Calculated properties

crystal	space group	case	theory	remark	result
VTiScO4	P4_122	double counting: following, bands: r2scan, kelvin: 600	r2SCAN+DMFT at 600 K, paramagnetic	-	largest long-time local moment (z component, paramagnetic DMFT) 2.88 Bohr magnetons
VHoO3	Pnma	double counting: following, kelvin: 600	r2SCAN+DMFT at 600 K, paramagnetic	4f moments left out	largest long-time local moment (z component, paramagnetic DMFT) 1.91 Bohr magnetons
fresnoite-type VBa2Si2O8	-	double counting: following, kelvin: 600	r2SCAN+DMFT at 600 K, paramagnetic	-	largest long-time local moment (z component, paramagnetic DMFT) 1.02 Bohr magnetons; largest instantaneous local magnetic moment along one axis from DMFT 1.57 Bohr magnetons
lithium cuprate	Immm	double counting: following, bands: pbesol, kelvin: 600	PBEsol+DMFT at 600 K, paramagnetic	-	largest long-time local moment (z component, paramagnetic DMFT) 0.86 Bohr magnetons; largest instantaneous local magnetic moment along one axis from DMFT 0.95 Bohr magnetons
Na2VO3	Pnma	-	r2SCAN+DMFT at 600 K, paramagnetic	-	largest long-time local moment (z component, paramagnetic DMFT) 0.99 Bohr magnetons
YMoO3	Pnma	-	r2SCAN+DMFT at 600 K, paramagnetic	-	largest long-time local moment (z component, paramagnetic DMFT) 2.67 Bohr magnetons
CoZnBaF7	P2_1/c	double counting: following, bands: pbesol, kelvin: 600	PBEsol+DMFT at 600 K, paramagnetic	-	largest long-time local moment (z component, paramagnetic DMFT) 3.80 Bohr magnetons; largest instantaneous local magnetic moment along one axis from DMFT 3.82 Bohr magnetons
TiV2O4	Fd-3m	double counting: fixed, bands: pbesol, kelvin: 600	PBEsol+DMFT at 600 K with a fixed double counting, paramagnetic	-	largest long-time local moment (z component, paramagnetic DMFT) 2.81 Bohr magnetons; largest instantaneous local magnetic moment along one axis from DMFT 2.92 Bohr magnetons
AlNiY3Se7	P6_3	double counting: fixed, bands: r2scan, kelvin: 600	r2SCAN+DMFT at 600 K with a fixed double counting, paramagnetic	-	largest long-time local moment (z component, paramagnetic DMFT) 1.19 Bohr magnetons; largest instantaneous local magnetic moment along one axis from DMFT 1.36 Bohr magnetons
Ti9Li4O20	I4_1/a	double counting: following, bands: pbesol, kelvin: 600	PBEsol+DMFT at 600 K with no U on the anions, paramagnetic	-	largest long-time local moment (z component, paramagnetic DMFT) 0.07 Bohr magnetons; largest instantaneous local magnetic moment along one axis from DMFT 1.30 Bohr magnetons
GaMnCuSe3	I-42d	double counting: following, bands: r2scan, kelvin: 600	r2SCAN+DMFT at 600 K, paramagnetic	-	largest long-time local moment (z component, paramagnetic DMFT) 4.78 Bohr magnetons; largest instantaneous local magnetic moment along one axis from DMFT 4.80 Bohr magnetons
Sr2Cu(OH)6	P21/c	double counting: following, kelvin: 600	r2SCAN+DMFT at 600 K, paramagnetic	-	largest long-time local moment (z component, paramagnetic DMFT) 0.86 Bohr magnetons; largest instantaneous local magnetic moment along one axis from DMFT 0.94 Bohr magnetons
Al4V2O9	P-3c1	-	r2SCAN+DMFT at 600 K, paramagnetic	-	largest long-time local moment (z component, paramagnetic DMFT) 1.96 Bohr magnetons
monoclinic cupric oxide	-	double counting: following, bands: r2scan, kelvin: 600	r2SCAN+DMFT at 600 K, paramagnetic	-	largest long-time local moment (z component, paramagnetic DMFT) 0.82 Bohr magnetons
copper metasilicate	Pmma	double counting: following, bands: pbesol, kelvin: 600	PBEsol+DMFT at 600 K, paramagnetic	-	largest long-time local moment (z component, paramagnetic DMFT) 0.87 Bohr magnetons; largest instantaneous local magnetic moment along one axis from DMFT 0.94 Bohr magnetons